Calculated properties

1. yttrium gallium aluminum nitride YGaAlN3 in Imm2, no. 44: PET-OMat-S (machine-learned potential) minimum optical phonon frequency ω_min at the Γ point (imaginary modes negative) -228.3 cm^-1